First-principles data

CuAu-ordered Ga0.5Al0.5As (space group P-4m2, No. 115), B atom occupying an Al lattice site (BAl), an ordered alloy / DFT-r2SCAN / d_min(B–As), q = 0: 2.16 Å / off-centre displacement of the B atom at charge 0: 0.01 Å